## Ru2YBa3O9 in P63/mmc, (0001)-oriented surface, terminated by half a layer of Y, with 3 O beneath
r2SCAN meta-GGA results
filled surface states above valence top: 0.19 eV
tensile surface stress averaged over directions: 0.3 N/m

## HfTeO5 in C2/c, (11-2) surface, ending in 2 O over O
r2SCAN meta-GGA results
filled surface states above valence top: 0.36 eV
empty surface states below conduction bottom: 0.25 eV
tensile surface stress averaged over directions: 2.8 N/m

## hafnium trisulfide (HfS3) in P21/m, (10-1)-oriented surface, S-terminated, with 2 S beneath
r2SCAN+rVV10 results
filled surface states above valence top: 0.12 eV
tensile surface stress averaged over directions: 0.3 N/m

## Ga2Ag2Te3S in C2, (001)-oriented surface, terminated by half a layer of Te, with Ag beneath
r2SCAN+rVV10 results
filled surface states above valence top: 0.39 eV
tensile surface stress averaged over directions: 0.2 N/m

## α-FeP4 in P21/c, (001) surface, ending in half a plane of P over P, 2 P and Fe
r2SCAN meta-GGA results
filled surface states above valence top: 0.18 eV
empty surface states below conduction bottom: 0.83 eV
tensile surface stress averaged over directions: 1.7 N/m

## bismuth tetratitanate (Bi2Ti4O11) in C2/m, (40-3)-oriented surface, O-terminated, with O and O beneath
r2SCAN meta-GGA results
filled surface states above valence top: 0.35 eV
tensile surface stress averaged over directions: 2.0 N/m

## Ca4TiN4 in P-1, (001) surface, ending in Ca over CaN
r2SCAN meta-GGA results
filled surface states above valence top: 0.11 eV
empty surface states below conduction bottom: 0.92 eV
tensile surface stress averaged over directions: -0.3 N/m

## AgBaTeF in P4/nmm, (101)-oriented surface, Te-terminated, with AgF beneath
r2SCAN+rVV10 results
filled surface states above valence top: 0.48 eV
tensile surface stress averaged over directions: 0.3 N/m

## lanthanum oxyselenide (La2O2Se) in P-3m1, (10-10)-oriented surface, terminated by half a layer of Se, with LaO beneath
r2SCAN meta-GGA results
filled surface states above valence top: 0.27 eV
tensile surface stress averaged over directions: -0.2 N/m

## Cs3AsSe4 in Pnma, (011) surface, ending in Se over Cs
r2SCAN+rVV10 results
filled surface states above valence top: 0.20 eV
tensile surface stress averaged over directions: -0.1 N/m

## phenakite-type lithium molybdate, (21-31)-oriented surface, Li-terminated, with Li and O beneath
r2SCAN meta-GGA results
filled surface states above valence top: 0.16 eV
tensile surface stress averaged over directions: 0.0 N/m

## Gd2Si2O7 in P-1, (01-1) surface, ending in 3 O over O
r2SCAN meta-GGA results
filled surface states above valence top: 0.31 eV
empty surface states below conduction bottom: 0.29 eV
tensile surface stress averaged over directions: 2.7 N/m

## orthorhombic sodium tetrafluoroborate, (010)-oriented surface, terminated by 2 F, with NaB beneath
r2SCAN meta-GGA results
filled surface states above valence top: 0.15 eV
empty surface states below conduction bottom: 0.15 eV
tensile surface stress averaged over directions: 0.4 N/m

## Al3BN4 in Cm, (010) surface, ending in Al3BN4 over Al3BN4
r2SCAN meta-GGA results
filled surface states above valence top: 0.14 eV
empty surface states below conduction bottom: 1.05 eV
tensile surface stress averaged over directions: -0.6 N/m

## chalcopyrite silver aluminum selenide, (102)-oriented surface, Se-terminated, with Ag2Al2Se2 beneath
r2SCAN meta-GGA results
filled surface states above valence top: 0.37 eV
tensile surface stress averaged over directions: 0.4 N/m

## strontium selenite (SrSeO3) in Pnma, (010)-oriented surface, O-terminated, with SrSeO beneath
r2SCAN meta-GGA results
filled surface states above valence top: 0.19 eV
tensile surface stress averaged over directions: -0.5 N/m